First-principles data

WC predicts that trigonal N2SZr2 (P-3m1) (+2% (0001) biaxial strain) has an electron band mass of 0.45 m_e.

r²SCAN gives rhombohedral AlGaN2 (R3m) (-0.8% (0001) biaxial strain) an electron band mass of 0.24 m_e.

PBE gives zinc-blende MgTe an electron band mass of 0.17 m_e.

PBEsol predicts that hexagonal HgS2Zn (P6_3mc) has an electron band mass of 0.06 m_e.

BLYP predicts that rhombohedral CMgN2 (R-3m) (-1.2% (0001) biaxial strain) has an electron band mass of 0.93 m_e.

GLLB-SC predicts that rock-salt SrTe (Fm-3m) (+0.8% (001) biaxial strain) (remark: doubtful) has an electron band mass of 0.37 m_e.

BLYP+D3(BJ) gives defect chalcopyrite Ga2HgS4 (I-4) an electron band mass of 0.20 m_e.

LDA gives LiBGeS4 (I-4) an electron band mass of 0.75 m_e.

r²SCAN gives trigonal BeH2 (P3_121) an electron band mass of 0.60 m_e.

r²SCAN predicts that NaN3 (R-3m) has an electron band mass of 1.49 m_e.

PBE predicts that rhombohedral CCaN2 (R-3m) (+0.8% (0001) biaxial strain) has an electron band mass of 0.62 m_e.

r²SCAN gives Sr2MoWO8 (I-4) (remark: doubtful) an electron band mass of 3.40 m_e.

r²SCAN predicts that antifluorite K2Te (+1% (001) biaxial strain) has an electron band mass of 0.32 m_e.

PBE+D3 gives CdTe (external pressure of 4 GPa) an electron band mass of 0.08 m_e. Experiment gives CdTe (F-43m) at ambient pressure an electron mass of 0.11 m_e (density-of-states).

revPBE predicts that cubic CsF3Hg (Pm-3m) (using the CsCdF3 cell parameters) has an electron band mass of 0.33 m_e.

rSCAN gives 3C-SiC (F-43m) (-1% uniaxial strain along [110]) an electron band mass of 0.29 m_e. When unstrained SiC (zincblende, F-43m) is measured, the electron mass is 0.31 m_e.